Computed values

## hydroxylated (001) surface of monoclinic HfO2 with 7.6 bridging OH groups per nm², surface O atom (bonded to H and 2 Hf; donating an H bond to F; 0.2 Å below the adsorbate-free surface's top heavy atom) beside reacted F2 (split into 2 × F (on Hf)), coverage 0.95 per nm²
r²SCAN on r²SCAN+rVV10 geometries results
remark: other products may be lower
O Bader charge (ground state): -1.32 e
net Bader charge of the core-ionized oxygen atom, core-hole charge included: -0.87 e

## gallium zinc oxide (amorphous, 1 Ga per 1 Zn), Ga atom (bonded to 5 O at 1.84 to 2.07 Å), defect-free, quenched sample 3
LAK on r²SCAN geometries results
remark: such values missed their lab check; a learned potential made the glass
⁷¹Ga quadrupolar coupling constant C_Q: 16.8 MHz

## gallium zinc oxide (amorphous, 2 Ga per 1 Zn), O atom (bonded to 2 Ga and 1 Zn; 3.53 Å from the defect) at interstitial H (charge -1; as a hydroxyl; nearest metals Ga at 2.4 Å, Zn at 2.6 Å, Zn at 2.7 Å, Zn at 3.1 Å and Ga at 3.2 Å)
r²SCAN results
remark: not checked against measurements; a learned potential made the glass; metals trap two of the electrons; without the cell's charged background, about 0.2 eV higher per unit of positive charge; with the core hole its sign may differ
O 1s binding energy shift in the initial-state approximation, relative to the O mean in the pristine film: 0.18 eV
initial-state oxygen 1s core-electron binding energy minus that of the same atom without the defect: -0.08 eV

## Bi-substituted ZnO (P63mc, Zn-site dopant fraction 1.39%, dopant density 5.9×10²⁰ cm⁻³), periodic array of neutral dopants, at the undoped r2SCAN lattice, no spin-orbit coupling
LAK on r²SCAN geometries results
remark: not checked against measurements
EF − EC (rigid-band approximation, undoped host at the same electron concentration): 0.835 eV
rigid-band DOS at EF of the host at the same n-type carrier concentration: 1.4e+21 per eV per cm³

## gaseous W(CO)4(thf), name: tetracarbonyl(tetrahydrofuran)tungsten
PBE0-D3(BJ)//ωB97X-D3(BJ) results
remark: not checked against measurements
ionisation energy (vertical): 7.29 eV
ionization energy (adiabatic): 7.12 eV
E(neutral) − E(anion) with both at the neutral equilibrium geometry: 0.79 eV
adiabatic electron affinity: 1.15 eV
anion VDE: 1.61 eV

## monolayer Ga2Se2Te in the α-In2Se3 structure with atomic sequence Se–Ga–Te–Ga–Se from bottom to top, in a form with both metals fourfold, on the polar form's lattice
r²SCAN+rVV10 results
remark: not checked against measurements; rough, as the gap is nearly or fully closed; the gap closes away from the polar form, so it's sensitive to the k-mesh; the polar form is unstable
relative energy (polar phase set to zero): -83.94 meV per 5-atom cell

## reaction Ru(C6H6)(chd)* → Ru(chd)* + C6H6* on Ru(10-15) precovered with 5.9 NH per nm², 1.69 nm² cell, chd: 1,3-cyclohexadiene
rev-vdW-DF2 results
remark: the layer rearranges into a higher form than its reference, and a lower one may exist; the search may have missed a lower arrangement of the layer
Ru-C separation at the saddle point for the dissociating bond: 3.26 angstrom
transition-state imaginary-mode wavenumber with immobile slab atoms, sign dropped: 49 cm⁻¹
q_ads(TS), net Bader charge: -0.44 e
E_ZPE(TS) − E_ZPE(IS): -0.03 eV

## ZnO (P63mc), wurtzite structure, in compression along [0001], other stresses relaxed
r²SCAN results
true stress in compression at 0.8% strain: 1.21 GPa
true stress in compression at 2% strain: 2.67 GPa
true stress in compression at 4% strain: 4.90 GPa
true stress in compression at 6% strain: 6.60 GPa
true stress in compression at 8% strain: 7.46 GPa
true stress in compression at 8.8% strain: 7.43 GPa

## silicon vacancy (V_Si) in the vicinity of the Si(001)-Si2N2O interface, 0.9 Å into the Si from interface 2, at a site bonded to 1 N + 1 O + 2 Si
HSE results
remark: one site in one model; this method missed its lab check
isotropic Si-29 hyperfine coupling constant of the atom with the largest spin density, charge state +1: -232.4 MHz

## HF/H3PO4 attack on the Si–O bond of Si(NH2)(OH)2–OSiH3 (SiON cluster model) in water, 3 further explicit waters, etchant at 1 mol/L, its parts already together, associative path
PBE0-D3(BJ)/SMD//B3LYP-D4 results
remark: this method missed its lab check; the change with temperature is unreliable; probably overstates the barrier, as another protonated group would leave first
base-10 logarithm of the per-bond Eyring rate in s⁻¹ at 80 °C and a pre-associated etchant concentration of 1 mol L⁻¹: 4.9
base-10 logarithm of the per-bond Eyring rate in s⁻¹ at 160 °C and a pre-associated etchant concentration of 1 mol L⁻¹: 6.5

## amorphous SiO2 with a surface OH density of 4.1 nm⁻², reaction O-H* + (O)2Ta(NMe2)3* → (O)3Ta(NMe2)2* + HNMe2 (later ligand exchange; following O-H* + Ta(NMe2)5 → O-Ta(NMe2)4* + HNMe2 and then O-H* + O-Ta(NMe2)4* → (O)2Ta(NMe2)3* + HNMe2; the grafted Ta is bonded to two O of the surface), 1.45 nm² cell
transition-state theory on HSE06-D3(BJ)//r²SCAN+rVV10 results
remark: r2SCAN+rVV10 missed its lab check on barriers; a higher saddle may lie on the way; one patch of a glass that a learned potential made
base-10 logarithm of the rate constant in s⁻¹ for crossing the activation barrier at 100 °C: 5.0
base-10 logarithm of the rate constant in s⁻¹ for crossing the activation barrier at 200 °C: 6.7
base-10 logarithm of the rate constant in s⁻¹ for crossing the activation barrier at 300 °C: 7.7
base-10 logarithm of the rate constant in s⁻¹ for crossing the activation barrier at 400 °C: 8.5

## amorphous In-Zn oxide (In:Zn = 2:1), In atom (neighbours O at 2.13, 2.15, 2.19 and 2.20 Å; H at 1.74 Å; nearest metal Zn at 3.15 Å; 1.74 Å from the defect) at an O vacancy holding two H (charge 0; as two H on metals; the missing O was bonded to 1 In and 2 Zn; nearest metals Zn at 2.0 Å, In at 2.1 Å, Zn at 2.3 Å, In at 3.4 Å and In at 3.4 Å)
r²SCAN results
remark: such values missed their lab check, which had only other elements; a learned potential made the glass
quadrupole coupling constant C_Q of ¹¹⁵In: -262 MHz
quadrupolar asymmetry: 0.36

## oxygen vacancy with an added fluorine atom near the interface of monoclinic HfO2(001) deposited on amorphous SiO2, 1.5 Å into the monoclinic HfO2 from interface 1
r²SCAN results
remark: one site in one model; not checked against measurements
binding energy (positive if bound) relative to interstitial F 3.4 Å into the monoclinic HfO2 (Fermi level at the CBM of monoclinic HfO2): 2.11 eV

## gaseous BBrI2, name: bromodiiodoborane
G0W0@ωB97X-D3(BJ)//ωB97X-D3(BJ) results
BE of occupied level 1 (levels counted from the highest, degeneracies grouped): 9.7 eV
BE of occupied level 2 (levels counted from the highest, degeneracies grouped): 10.1 eV
BE of occupied level 3 (levels counted from the highest, degeneracies grouped): 10.5 eV
BE of occupied level 4 (levels counted from the highest, degeneracies grouped): 10.8 eV
BE of occupied level 5 (levels counted from the highest, degeneracies grouped): 12.4 eV
BE of occupied level 6 (levels counted from the highest, degeneracies grouped): 13.2 eV

## a-MgSiO3, reaction Si-O + H2 → Si-H + H-O of one molecule with one Si-O bond, mean over 3 typical bonds
rev-vdW-DF2 on r²SCAN+rVV10 geometries results
remark: the same calculation in r2SCAN+rVV10 missed its lab check on reaction energies; a learned potential made the glass; the search is unsure in glasses with a metal
reaction energy ΔE referenced to the isolated molecule and the bare glass, negative if favorable: 1.78 eV

## N incorporated interstitially just under the mixed Si–Ti termination of Ti5Si3(0001), 2.1 N atoms/nm², most stable site up to 2.15 Å deep
RPBE on rescaled rev-vdW-DF2 geometries results
remark: the same calculation in rev-vdW-DF2 missed its lab check on pure metals
incorporation energy of N with μ_N = E(NH3) − 3/2 E(H2) (gas-phase molecules, negative when exothermic): -2.65 eV
energy difference ΔE with respect to N at the surface adsorption site: -1.38 eV